Simulation summary

With r2SCAN on r2SCAN+rVV10 geometries, we obtain for a surface Si atom (bonded to 2 Cl, and to 2 F of the adsorbate; 2.4 Å above the adsorbate-free surface's top heavy atom) beside reacted ClF3 (split into Cl (on Si), 2 × F (on Si) and Cl2FSi (with Cl2Si from the slab, with no bond to the surface)) on Si(111), with one Cl on each top Si atom (coverage 0.87 per nm²) (remark: other products may be lower) a ground-state Bader charge of Si of 3.11 e and a Bader charge on Si in the core-hole state, including the charge of the hole of 3.00 e.